Crystal; Case; Theory; Remark; Infrared intensity (per cell, field normal to the surface) [km/mol]
amorphous SiO2 surface carrying 4.1 × 10¹⁴ OH/cm²; "band of the Si-O stretch of OH bonded to Si (the 3rd highest in wavenumber of 3 such; 2 modes per cell) at the reacting site after the step O-SiHCl2* + H2O → O-SiHCl(OH)* + HCl (earlier: SiHCl3 binds at O-H and loses Cl as HCl), 1.5 nm² cell"; r2SCAN+rVV10; "not checked against measurements; one small patch, and a learned potential made the glass; the product may have lower forms"; 16